When a two-dimensional crystal of ordered SnSe0.75Te0.25 is calculated with GGA-PBEsol, the conduction band minimum below the vacuum level is 3.5 eV.

We ran TASK on a two-dimensional crystal of Ge2Bi2S5 and found that its conduction band minimum below the vacuum level is 4.5 eV.

We ran GGA-PBEsol on a two-dimensional crystal of ordered GeSe0.5Te0.5 (ε_biax = -0.75% in plane) (remark: doubtful) and found that its conduction band minimum below the vacuum level is 3.6 eV.

When a sheet of Hf3TiS8 (on the lattice of Hf3TiSe8) is calculated with r²SCAN, the conduction band minimum below the vacuum level is 5.7 eV.

We ran HSE on a two-dimensional crystal of GeBiSbTe4 (remark: doubtful) and found that its conduction band minimum below the vacuum level is 4.8 eV.

We ran HSE12s on a sheet of Sn2SeTe (-1% biaxial strain in its plane) and found that its conduction band minimum below the vacuum level is 3.3 eV.

We ran rev-vdW-DF2 on a sheet of As2Se3 (+2.4% biaxial strain in its plane) and found that its conduction band minimum below the vacuum level is 4.9 eV.

We ran r²SCAN on a sheet of SnS2 and found that its conduction band minimum below the vacuum level is 5.1 eV.

We ran DFT-LDA on a two-dimensional crystal of Ge3TeSeS4 (in the unit cell of Sn3TeSeS4) (remark: doubtful) and found that its conduction band minimum below the vacuum level is 6.0 eV.

We ran GGA-PBEsol on a two-dimensional crystal of AlSe (ε_biax = +1% in plane) and found that its conduction band minimum below the vacuum level is 3.9 eV.

We ran r²SCAN on a two-dimensional crystal of ScSb3Se4Te2 (+3% in-plane uniaxial strain perpendicular to the shortest lattice vector, other dimensions fixed) (remark: doubtful) and found that its conduction band minimum below the vacuum level is 4.8 eV.

We ran r2SCAN+rVV10 on a sheet of Mo2S2SeTe (remark: doubtful) and found that its conduction band minimum below the vacuum level is 4.5 eV.